low-density non-crystalline InGaZnO4 (mass density 5.53 g/cm³), Zn atom (neighbours O at 1.87, 1.91 and 1.92 Å; H at 1.76 Å; nearest metal Zn at 2.81 Å; 1.76 Å from the defect) at interstitial H (charge 0; as H on metal; nearest metals Zn at 1.7 Å, Zn at 1.8 Å, Ga at 2.6 Å, Ga at 3.3 Å and Zn at 3.3 Å) | LAK on r2SCAN geometries (remark: a learned potential made the glass; this form is never the stable one in HSE06) | atomic s spin population ρs in the PAW sphere -0.009 electrons | p component of the local spin magnetization in the PAW sphere 0.005 electrons | l = 2 spin population in the atom's PAW augmentation sphere 0.058 electrons